compound & space group & method & result \\
\hline
CsSmHf2O6 & Pmc21 & DFT-r2SCAN & crystal density 8.70 g cm⁻³; decomposition energy ΔE$_{d}$ (compound minus competing phases) 55 meV per atom \\
Pd-Cu-In compound Pd$_{4}$Cu$_{3}$In & Im$\bar{3}$m & DFT-r2SCAN & crystal density 10.63 g cm⁻³; decomposition energy ΔE$_{d}$ (compound minus competing phases) 25 meV per atom; cohesive energy 4.09 eV per atom; N(E$_{F}$) 0.19 per eV per atom \\